{"formula": "lanthanum orthoferrite (LaFeO3)", "sg": "R-3c, No. 167", "xc": "PBEsol", "density [g/cm³]": 7.203, "mean nearest-neighbor separation [Å]": 2.035, "lattice parameter a [Å]": 5.442, "c [Å]": 13.09, "mean La-site bond distance (CN = 6) [Å]": 2.576, "expt.": "LaFeO3 (perovskite, Pnma): density = 6.631 g/cm³ (from unit-cell volume)"}
{"formula": "Sr2BaPBi", "sg": "P4/mmm, No. 123", "xc": "r2SCAN", "density [g/cm³]": 4.511, "mean nearest-neighbor separation [Å]": 3.159, "lattice parameter a [Å]": 5.777, "c [Å]": 6.094, "mean Ba-site bond distance (CN = 2) [Å]": 3.047}
{"formula": "niobium monosulfide (NbS)", "sg": "I41md, No. 109", "xc": "r2SCAN", "density [g/cm³]": 6.658, "mean nearest-neighbor separation [Å]": 2.512, "lattice parameter a [Å]": 3.321, "c [Å]": 11.30, "minimum pair distance r_min around Nb sites [Å]": 2.512}
{"formula": "ordered SnS0.5Se1.5", "sg": "Cm, No. 8", "xc": "r2SCAN+D3(BJ)", "density [g/cm³]": 4.367, "mean nearest-neighbor separation [Å]": 2.489, "lattice parameter a [Å]": 11.12, "b lattice parameter [Å]": 6.597, "c [Å]": 6.352, "lattice parameter β (conventional cell) [deg]": 124.3}
{"formula": "La2AsBi", "sg": "Fd-3m", "xc": "r2SCAN", "density [g/cm³]": 7.043, "mean nearest-neighbor separation [Å]": 3.173, "lattice parameter a [Å]": 12.84}
{"formula": "ZnPdLa2P2O2", "sg": "P-4m2, No. 115", "xc": "r2SCAN", "density [g/cm³]": 6.314, "mean nearest-neighbor separation [Å]": 2.408, "lattice parameter a [Å]": 4.070, "c [Å]": 8.631, "mean P-site bond distance (CN = 4) [Å]": 2.441}
{"formula": "NiRh4Zr3", "sg": "P4/mmm, No. 123", "xc": "r2SCAN", "density [g/cm³]": 9.486, "mean nearest-neighbor separation [Å]": 2.764, "lattice parameter a [Å]": 4.438, "c [Å]": 6.613, "mean Zr-site bond distance (CN = 14) [Å]": 2.949}
{"formula": "In2Sb7", "sg": "P-31m, No. 162", "xc": "r2SCAN", "density [g/cm³]": 6.220, "mean nearest-neighbor separation [Å]": 3.063, "lattice parameter a [Å]": 6.209, "c [Å]": 8.651, "mean Sb-site bond distance (CN = 12) [Å]": 3.600}
{"formula": "Rb2CaSnTe4", "sg": "I-42m", "xc": "PBEsol", "density [g/cm³]": 4.769, "mean nearest-neighbor separation [Å]": 3.033, "lattice parameter a [Å]": 8.729, "c [Å]": 7.677, "mean Ca-site bond distance (CN = 4) [Å]": 3.085}
{"formula": "Ag2LaSbO2Se2", "sg": "P4mm, No. 99", "xc": "r2SCAN", "density [g/cm³]": 7.221, "mean nearest-neighbor separation [Å]": 2.521, "lattice parameter a [Å]": 4.013, "c [Å]": 9.514, "mean Sb-site bond distance (CN = 4) [Å]": 2.261}
{"formula": "BaYSe2Cl", "sg": "P4/mmm", "xc": "HSE06", "density [g/cm³]": 4.449, "mean nearest-neighbor separation [Å]": 2.888, "lattice parameter a [Å]": 5.513, "c [Å]": 5.154, "mean Cl-site bond distance (CN = 2) [Å]": 2.577}
{"formula": "NiCr3P4", "sg": "P-1, No. 2", "xc": "PBEsol", "remark": "not the ground state", "density [g/cm³]": 5.925, "mean nearest-neighbor separation [Å]": 2.273, "lattice parameter a [Å]": 6.064, "b lattice parameter [Å]": 6.091, "c [Å]": 6.634}
{"formula": "Mo3Co2Cu3", "sg": "R32", "xc": "r2SCAN", "remark": "doubtful: a missing or small moment may come from starting with too little spin, or none", "density [g/cm³]": 9.517, "mean nearest-neighbor separation [Å]": 2.458, "lattice parameter a [Å]": 6.921, "c [Å]": 7.526, "mean Co-site bond distance (CN = 12) [Å]": 2.654}
{"formula": "tellurium (Te)", "sg": "C2/c, No. 15", "xc": "r2SCAN+D3(BJ)", "density [g/cm³]": 5.425, "mean nearest-neighbor separation [Å]": 2.756, "lattice parameter a [Å]": 22.07, "b lattice parameter [Å]": 11.58, "c [Å]": 9.895, "lattice parameter β (conventional cell) [deg]": 98.74, "expt.": "Te (amorphous): density = 6.02 g/cm³ (293 K)"}
{"formula": "Cs2PdSe2", "sg": "Immm", "xc": "r2SCAN", "density [g/cm³]": 5.375, "mean nearest-neighbor separation [Å]": 2.978, "lattice parameter a [Å]": 3.862, "b lattice parameter [Å]": 7.900, "c [Å]": 10.74, "mean Cs-site bond distance (CN = 17) [Å]": 4.042}
{"formula": "C6H10S6", "sg": "C2", "case": "at 6 GPa", "xc": "r2SCAN+D3(BJ)", "density [g/cm³]": 2.015, "mean nearest-neighbor separation [Å]": 1.288, "average distance from the S site to its first coordination shell [Å]": 1.639}